Calculated properties

formula & space group & system & method & result \\
\hline
RbLaHf2O6 & P4/mmm & - & HSE06@PBE & calculated smallest direct gap 5.382 eV \\
312 MAX phase Ti₃C₂Ge & - & +1.5% biaxial strain in the (0001) plane & MACE-MPA-0 (machine-learned potential) & lowest optical phonon at the zone centre (negative if imaginary) 74.51 cm⁻¹ \\